DFT results

We ran r2SCAN+rVV10, for its lowest face on RbTi4TaO2N4 (space group P6_3/mmc) and found that its surface formation energy per unit area is 0.24 J m⁻² and its WF is 2.73 eV.

We ran r2SCAN, for its lowest face on MgTiGaB3 (space group P-3m1) and found that its surface formation energy per unit area is 0.89 J m⁻² and its WF is 4.53 eV.

We ran r2SCAN, for its lowest face on β-ZrSi (space group Cmcm) and found that its surface formation energy per unit area is 1.60 J m⁻² and its WF is 4.12 eV.

We ran r2SCAN, for its lowest face on NaFe10Co12Bi2 (space group Pmma) and found that its surface formation energy per unit area is 0.31 J m⁻² and its WF is 3.20 eV.

We ran r2SCAN+rVV10, for its lowest face on Pb2Sb3O9Br (space group P-3) and found that its surface formation energy per unit area is 0.11 J m⁻² and its E_vac − E_VBM for this surface is 7.35 eV.

We ran r2SCAN, for its lowest face on BaGdCo3B3F (space group P4/nmm) and found that its surface formation energy per unit area is 0.70 J m⁻² and its WF is 2.18 eV.

When Th3Te (space group Cmcm) is calculated with r2SCAN, for its lowest face, the surface formation energy per unit area is 0.73 J m⁻² and the WF is 2.78 eV.

When KLiZnGeP4 (space group I-4) is calculated with r2SCAN+rVV10, for its lowest face, the surface formation energy per unit area is 0.42 J m⁻².